Task: estimate the transition-state theory on r2SCAN+rVV10 result for the reaction Hf(NMe2)4 → Hf(NMe2)3* + NMe2* (Hf(NMe2)4 = tetrakis(dimethylamido)hafnium) at a full inhibitor layer of 1,3-dimethylimidazol-2-ylidene (bound by IMe → C5H7N2* + ½ H2; 3.8 per nm²) on bare Ru(0001) surface (1.57 nm² cell, gas at 10 Pa) (remark: not checked against measurements; from a constrained structure, not a true saddle; the final products' energy is unknown; with estimated vibrations).
Answer: lg(r_net / s⁻¹) per site, competing pathways excluded, T = 150 °C -83.4, lg(r_net / s⁻¹) per site, competing pathways excluded, T = 250 °C -68.8 and lg(r_net / s⁻¹) per site, competing pathways excluded, T = 350 °C -58.8

Q: What does collision-limit rate theory on CCSD(T)//ωB97X-D3(BJ) give for the gas-phase protolysis ScBr3 + CH3OH → Sc(CH3O)Br2 + HBr (remark: the same calculation in ωB97M-V missed its lab check on rates; no saddle was found, and the real rate may be far lower; the pair may be trapped as a complex)?
A: The log10 rate constant (upper bound, cm3 molecule-1 s-1, 100 °C, high-P limit) is -10.5, the log10 rate constant (upper bound, cm3 molecule-1 s-1, 200 °C, high-P limit) is -10.3, the log10 rate constant (upper bound, cm3 molecule-1 s-1, 300 °C, high-P limit) is -10.1 and the log10 rate constant (upper bound, cm3 molecule-1 s-1, 400 °C, high-P limit) is -10.0.

Q: What does ωB97X-D3(BJ) give for gaseous SnMeBr2 (name: dibromo(methyl)tin)?
A: The tin–carbon distance is 2.151 Å, the center-to-ligand Sn-Br separation is 2.475 Å, the Br-Sn-Br bond angle is 106 degrees and the Br-Sn-C bond angle is 106 degrees.

Task: estimate the DFT-LDA result for Hf0.5Zr0.5O2 in the polar orthorhombic Pca2_1 structure doped with Si at 3.12% of cation sites and containing uncompensated O vacancies at 3.12% of O sites (stress-free, one quasi-random Zr16Hf15SiO62 cell, single domain, axis 1 the long one and 3 along the polarization as counted from fluorite) (remark: not checked against measurements).
Answer: elastic constant C11 367 GPa, elastic constant C22 355 GPa, elastic constant C33 359 GPa, elastic constant C23 117 GPa, elastic constant C13 111 GPa and elastic constant C12 134 GPa

Task: estimate the B2GP-PLYP-D3(BJ)//ωB97X-D3(BJ) result for dissociative ionization of gaseous MoI4 into MoI3 + I⁺ + 2 e⁻ by electron impact (remark: not checked against measurements; includes a large, rough spin-orbit shift).
Answer: E_th (thermochemical, 0 K) 12.92 eV

Task: estimate the scalar-relativistic Hartree-Fock result for a free pair of neutral cobalt and arsenic atoms (lowest electronic state found, spin-unrestricted) (remark: unlike r2SCAN's).
Answer: N_α − N_β at R = 1 Å 4, N_α − N_β at R = 1.1 Å 4, N_α − N_β at R = 1.2 Å 4, N_α − N_β at R = 1.3 Å 4, N_α − N_β at R = 1.4 Å 4 and N_α − N_β at R = 1.5 Å 4

Q: What does PBE0-D3(BJ)//ωB97X-D3(BJ) give for the reaction RuF2Cl(g) + e⁻ → RuFCl⁺(g) + F(g) + 2e⁻ (remark: not checked against measurements)?
A: The E_th (thermochemical, 0 K) is 13.38 eV.

Q: What does r2SCAN-D4//PBE0-D3(BJ) give for gaseous TiEt (remark: a ground state's spin is unsure)?
A: The energy of the doublet relative to the quartet is 44.7 kJ/mol.

Q: What does r2SCAN+rVV10 give for BBr3 on unpassivated, bare Cu(111) (coverage 1.14 per nm², intact) (remark: at best metastable, as a reacted form is lower in r2SCAN+rVV10)?
A: The shortest interfacial Br-Cu bond, adsorbate Br to substrate Cu is 2.55 Å, the shortest interfacial B-Cu bond, adsorbate B to substrate Cu is 2.24 Å and the largest change in d(B–Br) from the free to the adsorbed molecule is 0.181 Å.

Task: estimate the r2SCAN+rVV10 result for non-polar orthorhombic (Pbcn) HfO2 with Ce on 12.5% of the cation sites, with the dopants filling adjacent cation planes in turn, normal to the polar phase's a axis (stress-free, Hf28Ce4O64 cell).
Answer: effective coordination number of cerium 5.7, average length of bonds to Ce 2.219 Å, effective coordination number of hafnium 5.8, average length of bonds to Hf 2.086 Å, effective coordination number of oxygen 2.9 and average length of bonds to O 2.098 Å

Task: estimate the LAK on r2SCAN geometries result for a Ga atom (bonded to 5 O; 3.57 Å from the defect) at an O vacancy (charge 0; the missing O was bonded to 3 Ga; nearest metals Ga at 1.6 Å, Ga at 1.7 Å, Ga at 2.4 Å, Ga at 2.8 Å and Zn at 3.1 Å) in a-Ga-Zn-O (cation ratio Ga:Zn = 2:1) (remark: such values missed their lab check; a learned potential made the glass; includes a lasting rearrangement of the glass).
Answer: ⁷¹Ga quadrupole coupling C_Q (eQV_zz/h) 13.3 MHz

Q: What does r²SCAN give for an O atom (bonded to 1 Ga and 3 Zn; 2.91 Å from the defect) at an O vacancy (charge 0; the missing O was bonded to 2 Ga and 1 Zn; nearest metals Ga at 1.6 Å, Ga at 1.6 Å, Zn at 2.9 Å, Zn at 3.4 Å and Zn at 3.4 Å) in a-Ga-Zn-O (cation ratio Ga:Zn = 1:2) (remark: such values missed their lab check; a learned potential made the glass; includes a lasting rearrangement of the glass)?
A: The oxygen-17 quadrupolar coupling C_Q is -2.19 MHz and the EFG tensor asymmetry is 0.53.

Q: What does optB88-vdW//rev-vdW-DF2 give for beta-WP2 (remark: not checked against measurements)?
A: The harmonic Gibbs free energy of formation at 200 °C from solid W and black phosphorus is -0.345 eV/atom, the harmonic Gibbs free energy of formation at 300 °C from solid W and black phosphorus is -0.339 eV/atom and the harmonic Gibbs free energy of formation at 400 °C from solid W and black phosphorus is -0.334 eV/atom.

Q: What does scalar-relativistic r2SCAN give for an isolated system of two neutral scandium atoms (lowest electronic state found, the interaction energy over the bare nuclei's repulsion) (remark: not checked against measurements)?
A: The Coulomb screening function at an internuclear distance of 1.1 Å is 0.00876, the Coulomb screening function at an internuclear distance of 1.2 Å is 0.00624, the Coulomb screening function at an internuclear distance of 1.3 Å is 0.00436, the Coulomb screening function at an internuclear distance of 1.4 Å is 0.00295, the Coulomb screening function at an internuclear distance of 1.5 Å is 0.00192 and the Coulomb screening function at an internuclear distance of 1.6 Å is 0.00117.

Task: estimate the ωB97M-V/C-PCM//B3LYP-D4 result for the aqueous cleavage of the Si-N bond of Si(NHSiH3)2F-NHSiH3 (a cluster model of silicon nitride) by HF (3 further explicit waters, etchant at 1 mol/L, associative path) (remark: this method missed its lab check; in ωB97M-V/SMD it lies below a neighboring minimum, so is no barrier from that side).
Answer: ΔG(separated reactants → TS2) at 25 °C (H transfer) 38.3 kJ/mol

Q: What does GGA-PBEsol give for a (110)-stacked superlattice of MgO and BeO, both in the sodium chloride structure (2 and 1 cation planes in turn, stress-free, space group P21/m, pseudocubic axes a ≤ b, single domain at 0 K and fixed strain) (remark: not checked against measurements; r2SCAN+rVV10 misses the rise in permittivity seen in real (Be,Mg)O films)?
A: The ε_r (E ⊥ layers, between ±1 MV/cm) is 7.84, the induced polarization perpendicular to the layers at E = 1 MV/cm is 0.61 μC/cm² and the energy storage density at 1 MV/cm perpendicular to the layers is 0.30 J/cm³.

Task: estimate the ωB97X-D3(BJ) result for gaseous Nb(NtBu)(OH)3⁻ (doublet, anion of: (tert-butylimido)trihydroxoniobium).
Answer: lowest spin population of any hydroxido ligand from Hirshfeld analysis 0.02 and highest net Hirshfeld spin carried by any one hydroxo (OH) group 0.06

Q: What does r2SCAN+rVV10 give for AlMe2Cl adsorbed on bare NiSi(010), in the setting Pnma, whose b is the shortest axis (coverage 0.89 per nm², intact) (remark: the thin slab distorts; the surface is metastable, as it has a lower form; at best metastable, as a reacted form is lower in r2SCAN+rVV10)?
A: The shortest interfacial Al-Ni bond, adsorbate Al to substrate Ni is 2.43 Å, the shortest interfacial Cl-Si bond, adsorbate Cl to substrate Si is 2.23 Å, the shortest interfacial C-Ni bond, adsorbate C to substrate Ni is 2.23 Å, the largest change in d(Al–Cl) from the free to the adsorbed molecule is 0.346 Å and the largest change in d(Al–C) from the free to the adsorbed molecule is 0.108 Å.

Q: What does r2SCAN+rVV10 give for a surface C atom (bonded to 3 H, and to C of the adsorbate; 0.3 Å below the adsorbate-free surface's top heavy atom) beside reacted acetic acid (turned into C3H7O2 (with CH3 from the slab, on Si)) on amorphous SiO2 with 2.1 OSiMe3 and 2.1 OH per nm² (coverage 0.69 per nm²) (remark: one small patch, and a learned potential made the glass; the surface is metastable, as it has a lower form; other products may be lower)?
A: The length of the C–H bond is 1.09 Å and the d(C_surf–C_ads) is 1.52 Å.

Q: What does LAK on r2SCAN geometries give for an O atom (bonded to 1 Ga and 3 Zn; 2.33 Å from the defect) at interstitial H (charge -1; as H on metal; nearest metals In at 1.8 Å, Zn at 1.9 Å, Zn at 1.9 Å, Zn at 2.3 Å and Ga at 3.2 Å) in amorphous indium gallium zinc oxide with an atomic ratio of In:Ga:Zn = 2:1:1 (remark: such values missed their lab check; a learned potential made the glass; usually not the lowest form at this charge)?
A: The oxygen-17 quadrupolar coupling C_Q is 3.40 MHz.

Task: estimate the ωB97X-D3(BJ) result for the vapor-phase oxidative addition (OA) step RhCl(CO)2 + CH3CH2I → Rh(C2H5)ClI(CO)2.
Answer: Δ‡S at 298 K and 1 bar (singlet PES, referenced to separated reactants) -180.5 J/(mol K) and ZPE correction to the singlet barrier height measured from the isolated reactants -0.4 kJ/mol

Task: estimate the CCSD(T)//ωB97X-D3(BJ) result for the gas-phase dissociative electron attachment e⁻ + SiEtF3 → SiF3 + C2H5⁻ (remark: not checked against measurements).
Answer: E_th (thermochemical, 0 K) 4.42 eV

Task: estimate the HSE result for the nitrogen-on-oxygen substitutional defect in InGaZnO4 (amorphous, low density, 4.75 g/cm³) (remark: a learned potential made the glass; not checked against measurements, and a related check on crystals missed; a single hole may be bound too weakly).
Answer: standard deviation over sites of the effective correlation energy U 0.63 eV

Q: What does scalar-relativistic PBE0 give for a free pair of neutral lithium and rhodium atoms (lowest electronic state found, relative to the separate atoms) (remark: not checked against measurements)?
A: The E_int at R = 0.8 Å is 59.15 eV, the E_int at R = 0.9 Å is 35.46 eV, the E_int at R = 1 Å is 21.10 eV, the E_int at R = 1.1 Å is 12.50 eV, the E_int at R = 1.2 Å is 7.421 eV and the E_int at R = 1.3 Å is 4.446 eV.